Computed values

An ordered monolayer of the thiol C11H25NS (R-SH → RS* + ½ H2, R = 11-aminoundecyl) on clean Al(111) was studied in BEEF-vdW on rev-vdW-DF2 geometries (remark: not checked against measurements; a thicker slab binds a little more weakly; a small difference, which magnifies errors), where its differential reaction energy per molecule from 3.63 to 4.15 molecules/nm² (negative = favorable) equals -0.9 eV and its differential reaction energy per molecule from 4.15 to 4.84 molecules/nm² (negative = favorable) equals -0.8 eV.
Within DD-PBE0 on HSE06 geometries, the (Zn_{Sn} + N_{O}) complex in rutile tin dioxide (space group P4₂/mnm) (charge +2, spin 1/2, about C1 symmetry, nucleus: Sn with 6 O at 2.02 to 2.14 Å, 3.18 Å from the atom with the most spin) (remark: the isotropic part lacks core polarization) is found to have a Fermi contact term of the ¹¹⁹Sn hyperfine interaction of 36.7 MHz and a ¹¹⁹Sn dipolar hyperfine coupling T (A∥ = a_iso + 2T) of 1.49 MHz.
An O atom (neighbours Ga at 1.84 Å (which has 4 O), Zn at 2.04 Å (5 O), Ga at 2.18 Å (5 O), In at 2.27 Å (6 O)) in amorphous In-Ga-Zn oxide (In:Ga:Zn = 1:4:1) (defect-free, quenched sample 5) was studied in LAK ΔSCF on r2SCAN geometries (remark: not checked against measurements; a learned potential made the glass), where its O 1s binding energy relative to the average for oxygen in the defect-free film equals -0.56 eV.
SiH4 adsorbed on Ru/Si-terminated CsCl-type RuSi(110) precovered with 6.2 CO per nm² (0.97 nm² cell) was studied in rev-vdW-DF2 (remark: this method missed its lab check on clean surfaces; it may split as it lands), where its adsorption energy ΔE_ads (exothermic negative) equals -0.95 eV.
the reaction HCOOH* → HCO* + OH* on Ru(0001) precovered with 2.5 acac per nm² (1.59 nm² cell, acac: acetylacetonate) was studied in optB88-vdW//rev-vdW-DF2 (remark: not checked against measurements; an adsorbed state may be short-lived), where its ΔE_rxn (species adsorbed separately) equals -0.87 eV.
Within rev-vdW-DF2, the reaction CoCp(CO)2* → Co(CO)2* + (Cp)* on Si-terminated CoSi2(111) precovered with 16.1 Si per nm² (1.49 nm² surface supercell) (remark: this method missed its lab check on clean surfaces' barriers; DFT didn't follow the whole path; the clean surface's value is doubtful; it binds differently on the clean surface) is found to have a coverage-induced shift of the transition-state energy from its clean-surface value, both relative to the gas phase of 0.14 eV.
a Si-centred dangling bond with C₃ back-bonds near the nitrogen-incorporated SiO₂/4H-SiC polar-face interfaces (0.7 Å into the 4H-SiC from interface 1, the Si face, (0001), of 4H-SiC against nitrided SiO2, total charge 0, reaction: Si• + H2S → Si-SH + H) was studied in r2SCAN+rVV10 (remark: one path at one site in one model; the bonds that change differ from those named; a doubtful saddle; no saddle lies above both ends; not checked against measurements), where its activation energy of the forward reaction equals 0.17 eV.
Within r2SCAN with half a core hole, an O atom (neighbours Ga at 2.04 Å (which has 5 O), In at 2.14 Å (5 O), Zn at 2.18 Å (4 O), In at 2.29 Å (6 O); 2.96 Å from the defect) at an O vacancy (charge +2; the missing O was bonded to 4 In; nearest metals In at 2.2 Å, In at 2.6 Å, In at 2.7 Å, In at 3.1 Å and In at 3.6 Å) in amorphous In-Ga-Zn-O (In:Ga:Zn = 3:1:1) (broadening of 1 eV, energy axis shifted so the ZnO peak matches experiment) (remark: such values missed their lab check; a learned potential made the glass) is found to have an O K-edge XANES onset energy at σ = 0.25 Mb of 531.38 eV, a normalized first moment of the O K-edge XAS spectrum over 528–548 eV of 538.15 eV, an O K-edge XAS peak position (1st of 3 peaks) of 533.8 eV, an O K-edge absorption peak energy (2nd of 3 peaks) of 539.5 eV and an O K-edge XAS peak energy E_peak (3rd of 3) of 543.2 eV.